Calculated properties

formula	case	theory	remark	result
Ga-Zn-O in the amorphous phase (Ga:Zn at. ratio 1:5)	O atom (neighbours Zn at 1.77 Å (which has 2 O), Zn at 1.91 Å (4 O), Zn at 1.92 Å (4 O); 3.07 Å from the defect) at an O vacancy (charge +2; the missing O was bonded to 1 Ga and 2 Zn; nearest metals Ga at 1.8 Å, Zn at 2.1 Å, Zn at 2.5 Å, Zn at 3.2 Å and Zn at 3.6 Å)	LAK on r2SCAN geometries	such values missed their lab check; a learned potential made the glass; the sign means little, as η is near 1	quadrupole coupling C_Q of ¹⁷O -3.45 MHz; field-gradient asymmetry η 0.95
Ga-Zn-O in the amorphous phase (Ga:Zn at. ratio 5:1)	O atom (bonded to 3 Ga; 2.77 Å from the defect) at an O vacancy holding one H (charge +1; as H on metal; the missing O was bonded to 3 Ga; nearest metals Ga at 1.6 Å, Ga at 1.9 Å, Ga at 2.3 Å, Ga at 3.2 Å and Ga at 3.6 Å)	r²SCAN	such values missed their lab check; a learned potential made the glass; includes a lasting rearrangement of the glass	quadrupole coupling C_Q of ¹⁷O 6.89 MHz; field-gradient asymmetry η 0.28
amorphous oxide with a metal composition of In:Ga:Zn = 2:3:1	O atom (bonded to 2 Ga and 1 Zn; 1.99 Å from the defect) at interstitial H (charge -1; as a hydroxyl; nearest metals Zn at 2.3 Å, Zn at 2.4 Å, Ga at 2.5 Å, Ga at 2.6 Å and Zn at 2.7 Å)	HSE06 on r2SCAN geometries	such values missed their lab check; a learned potential made the glass; metals trap two of the electrons, and in HSE06 such forms are almost never as stable as charge +1	quadrupole coupling C_Q of ¹⁷O 5.79 MHz
amorphous In-Ga-Zn oxide (In:Ga:Zn = 5:1:3)	O atom (bonded to 4 In at 2.12 to 2.26 Å), defect-free, quenched sample 5	HSE06 on r2SCAN geometries	such values missed their lab check; a learned potential made the glass	quadrupole coupling C_Q of ¹⁷O -1.71 MHz
amorphous Ga-Zn oxide (Ga:Zn = 1:2)	O atom (bonded to 1 Ga and 2 Zn at 1.83 to 1.94 Å), defect-free, quenched sample 3	HSE06 on r2SCAN geometries	such values missed their lab check; a learned potential made the glass	quadrupole coupling C_Q of ¹⁷O 4.42 MHz
In-Ga-O in the amorphous phase (In:Ga at. ratio 1:5)	O atom (neighbours Ga at 1.79 Å (which has 4 O), In at 2.00 Å (4 O); 2.5 Å from the defect) at an O vacancy (charge +2; the missing O was bonded to 4 Ga; nearest metals Ga at 2.2 Å, Ga at 2.3 Å, Ga at 3.1 Å, Ga at 3.1 Å and Ga at 3.1 Å)	HSE06 on r2SCAN geometries	such values missed their lab check; a learned potential made the glass; includes a lasting rearrangement of the glass	quadrupole coupling C_Q of ¹⁷O -6.54 MHz; field-gradient asymmetry η 0.71
amorphous oxide with a metal composition of In:Ga:Zn = 3:2:1	O atom (bonded to 2 In and 2 Ga; 3.90 Å from the defect) at interstitial H (charge +1; as a hydroxyl; nearest metals Zn at 2.3 Å, Ga at 2.4 Å, In at 2.6 Å, Ga at 3.0 Å and In at 3.0 Å)	HSE06 on r2SCAN geometries	such values missed their lab check; a learned potential made the glass	quadrupole coupling C_Q of ¹⁷O -2.04 MHz
amorphous In-Ga-Zn oxide (In:Ga:Zn = 3:1:1)	O atom (bonded to 2 In and 1 Ga; to 3 In and 1 Ga without the defect; 1.44 Å from the defect) at interstitial H (charge -1; as a hydroxyl; nearest metals Zn at 2.3 Å, In at 2.5 Å, Zn at 2.5 Å, In at 2.7 Å and In at 3.0 Å)	r²SCAN	such values missed their lab check; a learned potential made the glass; metals trap two of the electrons, and in HSE06 such forms are almost never as stable as charge +1	quadrupole coupling C_Q of ¹⁷O 2.70 MHz; field-gradient asymmetry η 0.39
amorphous oxide with a metal composition of In:Ga:Zn = 5:1:6	O atom (bonded to 3 In and 1 Zn; 2.71 Å from the defect) at an O vacancy (charge +2; the missing O was bonded to 2 In and 2 Zn; nearest metals In at 2.2 Å, Zn at 2.5 Å, Zn at 2.5 Å, Zn at 2.9 Å and Zn at 3.2 Å)	LAK on r2SCAN geometries	such values missed their lab check; a learned potential made the glass; includes a lasting rearrangement of the glass	quadrupole coupling C_Q of ¹⁷O 2.11 MHz
amorphous In-Ga oxide (In:Ga = 2:1)	O atom (bonded to 3 In and 1 Ga; 2.78 Å from the defect) at interstitial H (charge -1; as H on metal; nearest metals In at 2.0 Å, In at 2.0 Å, Ga at 3.0 Å, Ga at 3.2 Å and In at 3.5 Å)	HSE06 on r2SCAN geometries	such values missed their lab check; a learned potential made the glass; usually not the lowest form at this charge; includes a lasting rearrangement of the glass	quadrupole coupling C_Q of ¹⁷O 2.62 MHz
amorphous In2O3	O atom (bonded to 4 In; to 3 In without the defect; 2.90 Å from the defect) at interstitial H (charge -1; as a hydroxyl; nearest metals In at 2.6 Å, In at 2.7 Å, In at 2.7 Å, In at 2.7 Å and In at 2.9 Å)	LAK on r2SCAN geometries	such values missed their lab check; a learned potential made the glass; it may ionize in a larger cell; metals trap two of the electrons, and in HSE06 such forms are almost never as stable as charge +1	quadrupole coupling C_Q of ¹⁷O 2.57 MHz
In-Zn-O in the amorphous phase (In:Zn at. ratio 5:1)	O atom (bonded to 3 In and 1 Zn; 2.83 Å from the defect) at interstitial H (charge -1; as H on metal; nearest metals Zn at 1.8 Å, In at 2.0 Å, In at 3.3 Å, In at 3.3 Å and In at 3.4 Å)	LAK on r2SCAN geometries	such values missed their lab check; a learned potential made the glass; usually not the lowest form at this charge	quadrupole coupling C_Q of ¹⁷O 3.42 MHz
amorphous oxide with a metal composition of In:Ga:Zn = 1:4:1	O atom (neighbours Ga at 1.85 Å (which has 4 O), Ga at 1.95 Å (5 O), In at 2.10 Å (5 O); 2.66 Å from the defect) at an O vacancy (charge 0; the missing O was bonded to 3 In and 1 Ga; nearest metals Ga at 1.6 Å, In at 1.8 Å, In at 2.6 Å, In at 2.7 Å and Ga at 3.2 Å)	r²SCAN	such values missed their lab check; a learned potential made the glass	quadrupole coupling C_Q of ¹⁷O 2.92 MHz; field-gradient asymmetry η 0.40
amorphous oxide with a metal composition of In:Ga:Zn = 2:1:3	O atom (bonded to 4 Zn; 3.82 Å from the defect) at interstitial H (charge +1; as a hydroxyl; nearest metals In at 2.5 Å, In at 2.7 Å, In at 2.8 Å, Zn at 2.9 Å and Zn at 3.1 Å)	HSE06 on r2SCAN geometries	such values missed their lab check; a learned potential made the glass	quadrupole coupling C_Q of ¹⁷O 2.51 MHz
amorphous In-Ga-Zn oxide (In:Ga:Zn = 1:1:2)	O atom (bonded to 2 In and 1 Zn; 3.84 Å from the defect) at an O vacancy (charge +2; the missing O was bonded to 2 In and 2 Zn; nearest metals Zn at 2.3 Å, In at 2.3 Å, In at 2.3 Å, Zn at 2.8 Å and Zn at 3.2 Å)	LAK on r2SCAN geometries	such values missed their lab check; a learned potential made the glass	quadrupole coupling C_Q of ¹⁷O 5.13 MHz
amorphous oxide with a metal composition of In:Ga:Zn = 1:3:6	O atom (bonded to 1 Ga and 2 Zn; 2.68 Å from the defect) at an O vacancy holding one H (charge -1; as H on metal; the missing O was bonded to 4 Zn; nearest metals Zn at 1.6 Å, Zn at 1.8 Å, Zn at 1.8 Å, Zn at 2.3 Å and Zn at 3.1 Å)	LAK on r2SCAN geometries	such values missed their lab check; a learned potential made the glass; metals trap two of the electrons, and in HSE06 such forms are almost never as stable as charge +1	quadrupole coupling C_Q of ¹⁷O 3.32 MHz
Ga-Zn-O in the amorphous phase (Ga:Zn at. ratio 2:1)	O atom (bonded to 2 Ga and 1 Zn; 3.66 Å from the defect) at an O vacancy holding one H (charge +1; as H on metal; the missing O was bonded to 3 Ga; nearest metals Ga at 1.6 Å, Ga at 2.7 Å, Ga at 3.2 Å, Ga at 3.4 Å and Zn at 3.4 Å)	r²SCAN	such values missed their lab check; a learned potential made the glass; the sign means little, as η is near 1	quadrupole coupling C_Q of ¹⁷O 4.63 MHz; field-gradient asymmetry η 0.98
In-Ga-O in the amorphous phase (In:Ga at. ratio 1:2)	O atom (bonded to 2 In and 1 Ga at 1.84 to 2.17 Å), defect-free quenched configuration #5	r²SCAN	such values missed their lab check; a learned potential made the glass	quadrupole coupling C_Q of ¹⁷O 5.06 MHz; field-gradient asymmetry η 0.53
amorphous In-Ga-Zn oxide (In:Ga:Zn = 1:2:1)	O atom (bonded to 1 In and 2 Ga; 3.81 Å from the defect) at an O vacancy (charge +2; the missing O was bonded to 2 Ga and 1 Zn; nearest metals Zn at 2.1 Å, Ga at 2.3 Å, Ga at 2.9 Å, Ga at 3.0 Å and Zn at 3.7 Å)	LAK on r2SCAN geometries	such values missed their lab check; a learned potential made the glass	quadrupole coupling C_Q of ¹⁷O 5.40 MHz
In-Zn-O in the amorphous phase (In:Zn at. ratio 1:1)	O atom (bonded to 2 In and 1 Zn; 3.76 Å from the defect) at an O vacancy (charge +2; the missing O was bonded to 2 In and 2 Zn; nearest metals In at 2.1 Å, In at 2.2 Å, Zn at 2.4 Å, Zn at 2.7 Å and Zn at 3.3 Å)	LAK on r2SCAN geometries	such values missed their lab check; a learned potential made the glass	quadrupole coupling C_Q of ¹⁷O 4.95 MHz
In-Zn-O in the amorphous phase (In:Zn at. ratio 2:1)	O atom (bonded to 3 In; 2.64 Å from the defect) at an O vacancy holding two H (charge 0; as two H on metals; the missing O was bonded to 4 In; nearest metals In at 1.7 Å, In at 2.4 Å, In at 2.4 Å, In at 2.8 Å and Zn at 3.7 Å)	LAK on r2SCAN geometries	such values missed their lab check; a learned potential made the glass; includes a lasting rearrangement of the glass	quadrupole coupling C_Q of ¹⁷O 4.11 MHz
amorphous oxide with a metal composition of In:Ga:Zn = 4:1:1	O atom (bonded to 3 In; 3.37 Å from the defect) at an O vacancy (charge 0; the missing O was bonded to 4 In; nearest metals In at 1.9 Å, In at 2.2 Å, In at 2.3 Å, In at 2.7 Å and In at 3.9 Å)	HSE06 on r2SCAN geometries	such values missed their lab check; a learned potential made the glass	quadrupole coupling C_Q of ¹⁷O 4.68 MHz
In-Zn-O in the amorphous phase (In:Zn at. ratio 1:3)	O atom (bonded to 4 Zn; 2.88 Å from the defect) at interstitial H (charge +1; as a hydroxyl; nearest metals Zn at 2.3 Å, Zn at 2.4 Å, In at 2.6 Å, In at 2.8 Å and In at 2.9 Å)	LAK on r2SCAN geometries	such values missed their lab check; a learned potential made the glass	quadrupole coupling C_Q of ¹⁷O 1.59 MHz
In-Ga-O in the amorphous phase (In:Ga at. ratio 1:1)	O atom (bonded to 2 In and 2 Ga; 2.89 Å from the defect) at an O vacancy with one H 2.1 Å away (charge -1; as H on metal; the missing O was bonded to 3 Ga; the metals nearest to the vacant site are Ga at 1.7 Å, In at 1.7 Å, Ga at 2.7 Å, Ga at 3.3 Å and Ga at 3.4 Å)	HSE06 on r2SCAN geometries	such values missed their lab check; a learned potential made the glass; metals trap two of the electrons, and in HSE06 such forms are almost never as stable as charge +1; includes a lasting rearrangement of the glass	quadrupole coupling C_Q of ¹⁷O 3.16 MHz
amorphous In-Zn oxide (In:Zn = 1:5)	O atom (bonded to 1 In and 4 Zn; 3.58 Å from the defect) at an O vacancy (charge +2; the missing O was bonded to 2 In and 2 Zn; nearest metals In at 2.4 Å, In at 2.5 Å, Zn at 2.6 Å, Zn at 2.6 Å and Zn at 3.4 Å)	LAK on r2SCAN geometries	such values missed their lab check; a learned potential made the glass	quadrupole coupling C_Q of ¹⁷O 2.87 MHz
amorphous oxide with a metal composition of In:Ga:Zn = 2:1:2	O atom (bonded to 1 In and 2 Ga; 3.97 Å from the defect) at interstitial H (charge -1; as H on metal; nearest metals In at 1.8 Å, In at 2.0 Å, Zn at 2.4 Å, Zn at 2.7 Å and In at 3.2 Å)	HSE06 on r2SCAN geometries	such values missed their lab check; a learned potential made the glass; usually not the lowest form at this charge	quadrupole coupling C_Q of ¹⁷O 5.23 MHz
In-Zn-O in the amorphous phase (In:Zn at. ratio 1:2)	O atom (bonded to 2 In and 2 Zn at 1.90 to 2.26 Å), defect-free quenched configuration #4	r²SCAN	such values missed their lab check; a learned potential made the glass	quadrupole coupling C_Q of ¹⁷O 2.84 MHz; field-gradient asymmetry η 0.34
InGaZnO4 (amorphous)	O atom (bonded to 1 In and 3 Zn; 2.96 Å from the defect) at an O vacancy holding one H (charge -1; as H on metal; the missing O was bonded to 3 In; nearest metals In at 1.7 Å, In at 1.8 Å, In at 2.2 Å, Zn at 3.1 Å and In at 3.2 Å)	LAK on r2SCAN geometries	such values missed their lab check; a learned potential made the glass; it may ionize in a larger cell; metals trap two of the electrons, and in HSE06 such forms are almost never as stable as charge +1	quadrupole coupling C_Q of ¹⁷O 1.64 MHz
amorphous oxide with a metal composition of In:Ga:Zn = 2:1:1	O atom (bonded to 1 In, 1 Ga and 2 Zn; 3.30 Å from the defect) at an O vacancy (charge 0; the missing O was bonded to 3 In and 1 Zn; nearest metals Zn at 1.5 Å, In at 2.1 Å, In at 2.1 Å, In at 2.6 Å and In at 3.5 Å)	LAK on r2SCAN geometries	such values missed their lab check; a learned potential made the glass; it may ionize in a larger cell	quadrupole coupling C_Q of ¹⁷O 2.74 MHz
amorphous oxide with a metal composition of In:Ga:Zn = 1:3:2	O atom (bonded to 2 Ga and 1 Zn; to 2 Ga and 2 Zn without the defect; 2.15 Å from the defect) at an O vacancy holding one H (charge +1; as H on metal; the missing O was bonded to 2 Ga and 2 Zn; nearest metals Zn at 1.7 Å, Ga at 1.9 Å, Ga at 2.3 Å, Zn at 2.4 Å and Ga at 3.4 Å)	r²SCAN	such values missed their lab check; a learned potential made the glass	quadrupole coupling C_Q of ¹⁷O 5.63 MHz; field-gradient asymmetry η 0.42
In-Ga-O in the amorphous phase (In:Ga at. ratio 3:1)	O atom (bonded to 4 In; 3.90 Å from the defect) at an O vacancy holding two H (charge +2; as one H on metal and a hydroxyl; the missing O was bonded to 3 In and 1 Ga; nearest metals In at 2.1 Å, Ga at 2.2 Å, In at 2.2 Å, In at 2.5 Å and In at 3.4 Å)	r²SCAN	such values missed their lab check; a learned potential made the glass	quadrupole coupling C_Q of ¹⁷O -1.41 MHz; field-gradient asymmetry η 0.45
amorphous oxide with a metal composition of In:Ga:Zn = 1:1:4	O atom (bonded to 1 In, 1 Ga and 2 Zn at 1.87 to 2.14 Å) (the lower in coupling of 2 such), defect-free quenched configuration #5	r²SCAN	such values missed their lab check; a learned potential made the glass	quadrupole coupling C_Q of ¹⁷O -2.55 MHz; field-gradient asymmetry η 0.80